Calculated properties

## non-crystalline InGaZnO4 formed by cooling at 3 kelvin per picosecond, O atom (of a hydroxyl; neighbours Zn at 2.05 Å (which has 5 O), Zn at 2.08 Å (5 O), In at 2.34 Å (5 O); H at 0.973 Å; 0.97 Å from the defect) at interstitial H (charge +1; as a hydroxyl; nearest metals Zn at 2.5 Å, Zn at 2.6 Å, In at 2.7 Å, Zn at 2.9 Å and Zn at 3.0 Å)
r2SCAN with half a core hole results
remark: such values missed their lab check; a learned potential made the glass
oxygen K-edge absorption threshold shift ΔE relative to the same atom in the absence of the defect: 1.97 eV
shift in the center of gravity of the O K-edge absorption relative to the same atom without the defect: 1.12 eV